First-principles data

formula  system  functional  remark  (2+/0) CTL below the CBM [eV]  ε(+2/0) below the CBM, with both charge states at the same site [eV]
vacant O site in amorphous InGaZnO4 (270 K/ps quench)  O environment 2In + 2Zn, 3-site mean  hybrid DFT (HSE06)  a learned potential made the glass; not checked against measurements; the RPA puts such levels lower in energy; some of its traps are shallow in r2SCAN, and may ionise in a larger cell  -0.04  0.20